First-principles data

## SrGe2Se3 (P-3m1)
MS-B86bl results
conduction-band effective mass: 0.20 mₑ

## monoclinic ordered Sn0.5Ge0.5Se0.5S0.25Te0.25 (Pm, no. 6)
rVV10 results
conduction-band effective mass: 0.34 mₑ

## CaSF (C2/m)
DFT (LDA) results
conduction-band effective mass: 1.17 mₑ

## hexagonal cesium silver gold oxide Cs6AgAuO2 (P-6m2, no. 187)
DFT-PBEsol results
conduction-band effective mass: 0.51 mₑ

## triclinic Ga2MgSeSTe2 (P1, no. 1)
DFT-HSE06 results
conduction-band effective mass: 0.22 mₑ

## K3TaSeTe3 (R3m)
DFT-PBEsol results
conduction-band effective mass: 0.95 mₑ

## LiAgS (Cmme)
DFT-PBEsol results
conduction-band effective mass: 0.41 mₑ

## monoclinic ZnCu2SiSTe3 (Cm, no. 8)
HISS results
conduction-band effective mass: 0.26 mₑ

## RbCdLaF6 (P312)
DFT-PBEsol results
conduction-band effective mass: 0.66 mₑ

## monoclinic BiScSe2Cl2 (Cm, no. 8)
HSE06+D3(BJ) results
conduction-band effective mass: 0.55 mₑ

## hexagonal MgSrOTe (P63mc, no. 186)
HISS results
conduction-band effective mass: 0.31 mₑ

## monoclinic ordered CsHgBrI1.5Cl0.5 (Pm, no. 6)
PBEsol+D3(BJ) results
conduction-band effective mass: 0.49 mₑ

## trigonal Sn3SSe5 (P3m1, no. 156)
GLLB-SC results
conduction-band effective mass: 0.36 mₑ

## orthorhombic Zn3SeTe2 (Imm2, no. 44)
DFT-PBEsol results
conduction-band effective mass: 0.08 mₑ

## orthorhombic Ba4SeSH4 (Cmmm, no. 65)
vdW-DF3-opt2 results
conduction-band effective mass: 0.49 mₑ

## monoclinic CaSr2B2O6 (C2/m, no. 12)
DFT-PBEsol results
conduction-band effective mass: 0.57 mₑ

## rhombohedral strontium tungsten oxide Sr3W2O9 (R-3m, no. 166)
DFT-PBEsol results
conduction-band effective mass: 0.72 mₑ

## monoclinic SbFeO3 (Pm, no. 6)
DFT-HSE06 results
remark: not the ground state; doubtful
conduction-band effective mass: 2.00 mₑ

## rhombohedral sodium platinum telluride NaPt2Te3 (R-3m, no. 166)
TASK results
conduction-band effective mass: 0.28 mₑ

## cubic intermetallic VPtAl (F-43m, no. 216)
DFT-r2SCAN results
remark: doubtful: the gap is so narrow that the bands may be inverted
conduction-band effective mass: 0.15 mₑ

## orthorhombic calcium platinum oxide Ca2PtO4 (Pbam, no. 55)
TASK results
conduction-band effective mass: 1.52 mₑ

## cubic intermetallic LiHfRhPb (F-43m, no. 216)
MS2 results
conduction-band effective mass: 2.19 mₑ

## Ga7As6N (I-4m2)
DFT-r2SCAN results
conduction-band effective mass: 0.05 mₑ

## Ga4Al2P3As3 (P-4m2)
DFT-PBEsol results
conduction-band effective mass: 0.30 mₑ